Computed values

TaP (I4₁md), under biaxial strain of -0.8% in the (001) plane
functional: r²SCAN+SOC
energy difference ΔE with respect to the unstrained lattice: 2.644 meV/atom
avg. in-plane stress (+ = tension): -3.408 GPa

TaNb₅As₂P₄ (Imm2), -3% (001) biaxial strain, out-of-plane dimension fixed
functional: PET-OMAD-S (machine-learned potential)
energy difference ΔE with respect to the unstrained lattice: 42.49 meV/atom
avg. in-plane stress (+ = tension): -15.17 GPa

ordered LiHgP₀.₅Sb₀.₅ (R3m), -0.5% [11̄00] uniaxial strain
functional: HISS+SOC
energy difference ΔE with respect to the unstrained lattice: 0.112 meV/atom
uniaxial stress σ (positive in tension): -0.351 GPa

rock salt MgO, under biaxial strain of +3.6% in the (110) plane
functional: PET-OMat-S (machine-learned potential)
energy difference ΔE with respect to the unstrained lattice: 26.42 meV/atom
avg. in-plane stress (+ = tension): 11.55 GPa

ordered In₀.₅Ga₀.₅BN₂ (Amm2), +2.4% [010] uniaxial strain
functional: DFT-LDA
energy difference ΔE with respect to the unstrained lattice: 5.134 meV/atom
uniaxial stress σ (positive in tension): 7.904 GPa

ordered Cs₀.₅K₀.₅Br₀.₅I₀.₅ (R3m), uniaxially strained by +2% along [0001], zero transverse strain
functional: r²SCAN
energy difference ΔE with respect to the unstrained lattice: 1.016 meV/atom
uniaxial stress σ (positive in tension): 0.348 GPa

double perovskite Sr₂AlTaO₆, +2.4% [001] uniaxial strain
functional: BEEF-vdW
energy difference ΔE with respect to the unstrained lattice: 4.127 meV/atom
uniaxial stress σ (positive in tension): 4.496 GPa

LiSb₃O₄Cl₂ (Amm2), +3% (100) biaxial strain, out-of-plane dimension fixed
functional: r²SCAN+rVV10
energy difference ΔE with respect to the unstrained lattice: 13.28 meV/atom
avg. in-plane stress (+ = tension): 4.006 GPa

W2Co3Al (Cmmm), -3.6% biaxial strain in the (001) plane
functional: PET-OMat-S (machine-learned potential)
energy difference ΔE with respect to the unstrained lattice: 35.74 meV/atom
avg. in-plane stress (+ = tension): -11.70 GPa

ordered Ge₀.₂₅Si₀.₇₅ (P3m1), under biaxial strain of +2.4% in the (0001) plane
functional: PET-OMAD-S (machine-learned potential)
energy difference ΔE with respect to the unstrained lattice: 13.59 meV/atom
avg. in-plane stress (+ = tension): 4.238 GPa

tetragonal perovskite BaTiO₃, under biaxial strain of -0.8% in the (110) plane
functional: GGA-PBEsol
energy difference ΔE with respect to the unstrained lattice: 1.460 meV/atom
avg. in-plane stress (+ = tension): -2.350 GPa

SnPtS₄ (P3̄m1), +1.5% [11̄00] uniaxial strain
functional: r²SCAN+D3(BJ)
energy difference ΔE with respect to the unstrained lattice: 2.122 meV/atom
uniaxial stress σ (positive in tension): 2.206 GPa

Ta₄Cr₃ (P6/mmm), +1.2% [0001] uniaxial strain
functional: PET-OMat-S (machine-learned potential)
energy difference ΔE with respect to the unstrained lattice: 2.094 meV/atom
uniaxial stress σ (positive in tension): 3.515 GPa

CdI2-type VI2 (P-3m1), -3% uniaxial strain along [1-100]
functional: MACE-MPA-0+D3(BJ) (machine-learned potential)
energy difference ΔE with respect to the unstrained lattice: 5.566 meV/atom
uniaxial stress σ (positive in tension): -1.824 GPa

KTe (Pbam), -2.4% biaxial strain in the (001) plane
functional: DFT-LDA
energy difference ΔE with respect to the unstrained lattice: 5.048 meV/atom
avg. in-plane stress (+ = tension): -1.092 GPa

ordered Cd₀.₆₂₅Hg₀.₃₇₅S (P3m1), under biaxial strain of -2% in the (0001) plane
functional: GGA-PBEsol
energy difference ΔE with respect to the unstrained lattice: 5.964 meV/atom
avg. in-plane stress (+ = tension): -1.925 GPa

TiNiCuAl (F4̄3m), under biaxial strain of -0.5% in the (001) plane
functional: MACE-MPA-0 (machine-learned potential)
energy difference ΔE with respect to the unstrained lattice: 0.272 meV/atom
avg. in-plane stress (+ = tension): -0.653 GPa

Ga2Te5 (I4/m), +3.6% shear strain between [001] and [110]
functional: GGA-PBEsol
energy difference ΔE with respect to the unstrained lattice: 2.152 meV/atom
shear stress σs: 0.639 GPa

c-BN, +2.4% [001] uniaxial strain
functional: r²SCAN
energy difference ΔE with respect to the unstrained lattice: 7.753 meV/atom
uniaxial stress σ (positive in tension): 18.18 GPa

LaBiAl₂O₆ (R3), under biaxial strain of +1% in the (0001) plane
functional: MACE-MPA-0 (machine-learned potential)
energy difference ΔE with respect to the unstrained lattice: 2.744 meV/atom
avg. in-plane stress (+ = tension): 3.808 GPa

PdAuNiSn2 (P3m1), +1% biaxial strain in the (10-10) plane, other dimensions held
functional: MACE-MPA-0 (machine-learned potential)
energy difference ΔE with respect to the unstrained lattice: 2.512 meV/atom
avg. in-plane stress (+ = tension): 2.063 GPa

C (Fd3̄m), +1.2% [111] uniaxial strain
functional: MS0
energy difference ΔE with respect to the unstrained lattice: 2.975 meV/atom
uniaxial stress σ (positive in tension): 14.71 GPa

Mg₃BN₃ (P4/mmm), +1.2% [110] uniaxial strain
functional: r²SCAN
energy difference ΔE with respect to the unstrained lattice: 0.624 meV/atom
uniaxial stress σ (positive in tension): 1.683 GPa

Pt2SSe (P-4m2), -3% uniaxial strain along [110]
functional: GGA-PBEsol
energy difference ΔE with respect to the unstrained lattice: 1.913 meV/atom
uniaxial stress σ (positive in tension): -0.935 GPa

BeCu₂SiS₄ (I4̄2m), under biaxial strain of +3% in the (100) plane
functional: PET-MAD-S 1.6 (machine-learned potential)
energy difference ΔE with respect to the unstrained lattice: 10.41 meV/atom
avg. in-plane stress (+ = tension): 3.301 GPa

AgTlTe (Pnma), under biaxial strain of +0.8% in the (001) plane
functional: GGA-PBEsol
energy difference ΔE with respect to the unstrained lattice: 0.289 meV/atom
avg. in-plane stress (+ = tension): 0.211 GPa

Sc2GaN3 (I4/mmm), +2% biaxial strain in the (001) plane, other dimensions held
functional: PET-OMAD-S (machine-learned potential)
energy difference ΔE with respect to the unstrained lattice: 11.13 meV/atom
avg. in-plane stress (+ = tension): 7.827 GPa

Fr₂CuAgTiS₄ (C222), uniaxially strained by +2% along [010], zero transverse strain
functional: GGA-PBEsol
energy difference ΔE with respect to the unstrained lattice: 1.604 meV/atom
uniaxial stress σ (positive in tension): 0.975 GPa

ordered Ga₀.₂₅Al₀.₇₅P₀.₅Sb₀.₅ (R3m), strained +2.4% in shear between [112̄0] and [11̄00]
functional: PET-MAD-S 1.6 (machine-learned potential)
energy difference ΔE with respect to the unstrained lattice: 1.691 meV/atom
shear stress σs: 0.882 GPa

BaMg2O3 (Immm), -1.5% biaxial strain in the (010) plane
functional: rigid-ion Morse (force field)
energy difference ΔE with respect to the unstrained lattice: 3.648 meV/atom
avg. in-plane stress (+ = tension): -3.021 GPa

SrPbSn₂O₆ (R3), -0.8% [0001] uniaxial strain
functional: r²SCAN
energy difference ΔE with respect to the unstrained lattice: 0.203 meV/atom
uniaxial stress σ (positive in tension): -0.544 GPa

hexagonal WSi2 (P6222), +0.5% uniaxial strain along [1-100]
functional: GGA-PBEsol
energy difference ΔE with respect to the unstrained lattice: 0.407 meV/atom
uniaxial stress σ (positive in tension): 1.948 GPa